reaction Ni(acac)* + H* → Ni* + Hacac* on Ni/Si-terminated NiSi(010) (axes b < a < c), Hacac: acetylacetone (enol), acac: acetylacetonate / RPBE//rev-vdW-DF2 (remark: the saddle is only one stage's, and another may be higher; DFT didn't follow the whole path) / activation barrier from the separately adsorbed reactants: 0.96 eV
F at a subsurface interstitial site of Si-terminated NiSi₂(111), the most weakly bound atom of an adsorbed layer of 5.9 F atoms/nm² (3 per cell), with the others left on the surface, most stable site up to 2.58 Å deep / rev-vdW-DF2 / height of F above the clean surface's top atoms: -2.37 Å / distance from F to the nearest Si: 1.77 Å / distance from F to the nearest Ni: 2.04 Å / distance from F to the nearest other F of the layer: 4.71 Å / Bader charge of F: -0.94 e
2H-MoS₂ (P6₃/mmc), Ti(Mo)-Se(S) complex, 2H polytype, at the measured lattice, charge -2 / r²SCAN (remark: such values missed their lab check, which had only other elements) / initial-state Mo 3d binding-energy shift from the perfect crystal (mean over 2 atoms 4.1 Å from the defect's centre): -0.94 eV
polar Pca2₁ Hf₀.₅Zr₀.₅O₂ containing Er on 6.25% of cation sites together with compensating O-site vacancies on 1.56% of O sites, (111) film at 0% biaxial strain, one quasi-random Hf15Zr15Er2O63 cell, uniform polarization reversal through the tetragonal structure / HSE06 on r2SCAN+rVV10 geometries (remark: not checked against measurements) / switching barrier: 47.1 meV per formula unit